Formula; Symmetry; Case; Theory; Remark; E_surf [J/m^2]
B2 ZnSc; Pm-3m; (110) facet, 9.3 Å thick film; r2SCAN; -; 1.48
Al3Cu2Co; P3m1; (11-20) facet, 6.8 Å thick film; r2SCAN; -; 1.47
Ag2MgSiS4; I-42m; (100) facet, 5.5 Å thick film; PBEsol; -; 0.36
AgAu2Pd6; C2/m; (001) facet, 7.9 Å thick film; PBEsol; -; 1.98
IrKS2; R-3m; (11-20) facet, 7.4 Å thick film; r2SCAN+D3(BJ); -; 1.14
In2PdRhLa; P4/nmm; (100) facet, 4.5 Å thick film; r2SCAN; -; 0.87
K2BF6; Cm; (010) facet, 7.8 Å thick film; PET-MAD-S 1.6 (machine-learned potential); -; 0.22
LaAu2In2; I4/mmm; (100) surface, 6.5 Å film; SOGGA; doubtful: it includes the strain energy of another functional's geometry; 1.05
TlHgKTe; F-43m; (110) facet, 11.3 Å thick film; HSE06; doubtful: the cells may differ in a second way, such as a distortion that only some of them made, so their differences needn't come from the stated change; 0.12
Ru2NiGeSi2; P4/mmm; (110) surface, 8.4 Å film; MACE-MPA-0 (machine-learned potential); -; 1.01
Zr2C; R-3m; (11-20) surface, 8.3 Å film; HSE06; doubtful: it includes the strain energy of another functional's geometry; 2.65
Zn2PdCaGe; Imm2; (100) facet, 4.1 Å thick film; r2SCAN; -; 1.02
ZnRh5Mo4; P4/mmm; (101) facet, 5.4 Å thick film; r2SCAN; -; 2.72
MgCa2O3; Immm; (001) facet, 9.8 Å thick film; rigid-ion Morse (force field); -; 1.51
Rh5InAl4; P4/mmm; (101) surface, 8.7 Å film; vdW-DF3-opt2; doubtful: it includes the strain energy of another functional's geometry; 2.54
Ga2Al3PAs4; Imm2; (010) surface, 8.0 Å film; mBEEF; doubtful: it includes the strain energy of another functional's geometry; 0.78
InGa2Sn; P4/nmm; (100) surface, 7.4 Å film; PBEsol; -; 0.41
GaPt6Ba2As; R-3m; (11-20) facet, 6.7 Å thick film; BEEF-vdW; doubtful: it includes the strain energy of another functional's geometry; 0.84
PdRhFe; P4/nmm; (100) facet, 5.4 Å thick film; PBEsol; doubtful: the cells may differ in a second way, such as a distortion that only some of them made, so their differences needn't come from the stated change; 2.35
Al2CuNi3; P4/mmm; (110) facet, 6.1 Å thick film; HSE06; doubtful: it includes the strain energy of another functional's geometry; 1.66
TiCu2; P6/mmm; (10-10) surface, 3.6 Å film; r2SCAN; -; 2.27
Tl2Ag2USe4; C2/m; (010) facet, 8.3 Å thick film; PBEsol; -; 0.53
ZnHg4S5; I-4m2; (100) facet, 4.1 Å thick film; r2SCAN; doubtful: it includes the strain energy of another functional's geometry; 0.22
MnTa4Si; P4/mcc; (101) facet, 3.9 Å thick film; r2SCAN; -; 2.61